First-principles data

We ran DD-r²SCAN on an As_O center in baddeleyite-type HfO2 (3-fold Hf-coordinated O site, mean distance 2.08 Å, total magnetic moment 1 μB for q = +2 and 0 μB for q = +1, metastable configuration for q = +1) (remark: it has rearranged away from the named sites; one charge is never the lowest (negative U)) and found that its transition level above valence band (+2/+1) is 3.19 eV and its transition level below conduction band (+2/+1) is 3.39 eV.
We ran HSE06 on a Ti_i center in GaN (total magnetization (μB): 0 for q = +4, 1 for q = +3) (remark: an unsure charge correction) and found that its transition level above valence band (+4/+3) is 0.70 eV and its transition level below conduction band (+4/+3) is 2.52 eV.
When the H_i–P_Si complex in beta-Si3N4 (energetically preferred configuration in each charge state) is calculated with r²SCAN (remark: not checked against measurements), the transition level above valence band (0/-2) is 3.64 eV, the pressure coefficient of the transition level's height above the valence band (0/-2) is 14 meV/GPa and the pressure coefficient of the transition level's depth below the conduction band (0/-2) is 1 meV/GPa.
We ran HSE06 on oxygen interstitial (O_i) in a-In-Ga-Zn-O with In:Ga:Zn = 4:2:3 (at a site where it rests at charge 0 as a peroxide ion, with O bonded to Ga at 1.96 Å, Zn at 2.07 Å, and O bonded to Zn at 2.19 Å, In at 2.29 Å, In at 2.37 Å) (remark: a learned potential made the glass; not checked against measurements, and a related check on crystals missed; one site in one model) and found that its transition level above valence band (0/-2) is 1.80 eV.
When N substitutional at the S site of freestanding single-layer 1T-HfS2 is calculated with r²SCAN+rVV10 (remark: depends on the cell's size; such values missed their lab check), the transition level above valence band (+1/0) is -0.71 eV, the transition level below conduction band (+1/0) is 2.33 eV and the transition level relative to the vacuum level (+1/0) is -7.42 eV.
We ran DD-r²SCAN on a N_Al center in AlN (energetically preferred configuration in each charge state) (remark: not checked against measurements) and found that its transition level above valence band (+2/+1) is 1.67 eV, its pressure coefficient of the transition level's height above the valence band (+2/+1) is 29 meV/GPa and its pressure coefficient of the transition level's depth below the conduction band (+2/+1) is 15 meV/GPa.
We ran dielectric-dependent range-separated hybrid r²SCAN on S-site Al in free-standing 2H-WS2 single layer (remark: such values missed their lab check) and found that its transition level above valence band (+1/0) is 0.69 eV, its transition level below conduction band (+1/0) is 2.24 eV, its transition level relative to the vacuum level (+1/0) is -5.74 eV, its transition level above valence band (0/-1) is 1.92 eV, its transition level below conduction band (0/-1) is 1.01 eV and its transition level relative to the vacuum level (0/-1) is -4.51 eV.
We ran DD-r²SCAN on a bismuth dopant on an aluminum site in corundum (Al2O3) (minimum-energy configuration at every charge state) (remark: not checked against measurements) and found that its transition level above valence band (+2/+1) is 3.67 eV, its pressure coefficient of the transition level's height above the valence band (+2/+1) is 8 meV/GPa and its pressure coefficient of the transition level's depth below the conduction band (+2/+1) is 42 meV/GPa.
When C on Se's site in free-standing monolayer SnSe (puckered) is calculated with r²SCAN+rVV10 + SOC (remark: depends on the cell's size; one charge is never the lowest in HSE06 (negative U); such values missed their lab check), the transition level above valence band (+1/0) is -0.17 eV, the transition level below conduction band (+1/0) is 1.47 eV and the transition level relative to the vacuum level (+1/0) is -4.81 eV.
When an adatom of Au on the S face of free-standing Janus 2H-MoSSe monolayer is calculated with r²SCAN+rVV10 (remark: such values missed their lab check), the transition level above valence band (+1/0) is 0.55 eV, the transition level below conduction band (+1/0) is 1.11 eV, the transition level relative to the vacuum level (+1/0) is -5.33 eV, the transition level above valence band (0/-1) is 1.83 eV, the transition level below conduction band (0/-1) is -0.16 eV and the transition level relative to the vacuum level (0/-1) is -4.05 eV.
We ran PBEsol on r²SCAN geometries on an interstitial Ga solute atom in organically modified silicate glass (SiCOH) with two methyl groups to every three Si (ensemble mean over amorphous models, lowest-energy site in each) (remark: not checked against measurements; the glass is a bond-switching model) and found that its transition level above valence band (+1/0) is 4.22 eV.
We ran HSE06 on oxygen interstitial (O_i) in a-In-Ga-Zn-O with In:Ga:Zn = 1:3:2 (peroxide-type site, coordination in charge state 0: O_a (Ga 1.87 Å, Zn 2.06 Å, Zn 2.44 Å), O_b (Zn 1.94 Å, Zn 1.99 Å)) (remark: a learned potential made the glass; not checked against measurements, and a related check on crystals missed; one site in one model) and found that its transition level above valence band (0/-2) is 1.76 eV.
We ran HSE06 on an Y_Ge center in zinc-blende Ge0.5Si0.5 (remark: not converged with the cell's size; a charge may not be stable; not checked against measurements) and found that its transition level above valence band (+1/0) is 0.17 eV, its transition level below conduction band (+1/0) is 0.92 eV, its transition level above valence band (0/-1) is 0.23 eV and its transition level below conduction band (0/-1) is 0.86 eV.
When a Gd_Ga center in corundum-type Ga2O3 is calculated with DD-RSH-CAM (remark: the host's gap may be too wide; 4f levels left out), the transition level above valence band (+1/0) is 1.54 eV and the transition level below conduction band (+1/0) is 4.37 eV.
When vanadium on S's site in free-standing monolayer 2H-MoS2 is calculated with HSE06 (remark: such values missed their lab check), the transition level above valence band (+1/0) is 0.55 eV, the transition level below conduction band (+1/0) is 1.67 eV, the transition level relative to the vacuum level (+1/0) is -5.82 eV, the transition level above valence band (0/-1) is 1.81 eV, the transition level below conduction band (0/-1) is 0.41 eV and the transition level relative to the vacuum level (0/-1) is -4.56 eV.
When a Cu_Mg center in MgO is calculated with G0W0@r²SCAN + r²SCAN relaxation energies (remark: less sure for a partly filled d or f shell; the host's gap may be too narrow; not converged with the cell's size; not checked against measurements), the transition level above valence band (0/-1) is 4.90 eV.